Compound	Case	Theory	Remark	Shortest Mg–O bond [angstrom]	Length of the longest magnesium–oxygen bond [angstrom]	Mg–Cl bond length to the adsorbate [angstrom]
bare MgO(100)	surface Mg atom (bonded to 5 O, and to Cl of the adsorbate; 0.1 Å above the adsorbate-free surface's top heavy atom; one of 4 alike) beside intact adsorbed TaCl5, coverage 0.71 per nm²	r2SCAN+rVV10	a bond of the surface opens	2.01	2.33	2.60